Simulation summary

SnSSe, 2D sheet, lattice parameters set to PtSSe values by HSE06 (remark: doubtful) => electron affinity 5.0 eV
Ga₆Se₅S, 2D sheet by GGA-PBEsol (remark: doubtful) => electron affinity 3.8 eV
HfZrSe4, sheet by GGA-PBEsol => electron affinity 5.1 eV
HfZr₂S₆, 2D sheet, uniaxial strain ε_yy = +3%, y in-plane and ⊥ shortest lattice vector by HSE06@PBE => electron affinity 4.8 eV
ZrPtSe₄, 2D sheet by GGA-PBE => electron affinity 4.7 eV
MoSSe, 2D sheet by LDA => electron affinity 3.9 eV
lead monoxide, 2D sheet by HSE06@PBE => electron affinity 1.9 eV
In2Sb4Te9, sheet by GGA-PBE => electron affinity 4.7 eV
WSSe, 2D sheet by HSE06@PBE => electron affinity 3.4 eV
antimony(III) sulfide, 2D sheet by LDA => electron affinity 5.3 eV
ScGe2SbS5, sheet, +2% uniaxial strain along a shortest lattice vector, other dimensions held by r²SCAN (remark: doubtful) => electron affinity 5.7 eV
Ba₃SnO₄, 2D sheet, uniaxial strain of +2% parallel to the shortest primitive vector by LAK (remark: doubtful) => electron affinity 3.2 eV
Al₆Se₅S, 2D sheet by GGA-PBE => electron affinity 3.9 eV
Sn2S3Se, sheet, +3% biaxial strain in its plane by GGA-PBE (remark: doubtful) => electron affinity 5.1 eV
GeSb₂Se₂Te₂, 2D sheet by GGA-PBE (remark: doubtful) => electron affinity 5.4 eV
tin(II) sulfide, 2D sheet by SCAN => electron affinity 3.0 eV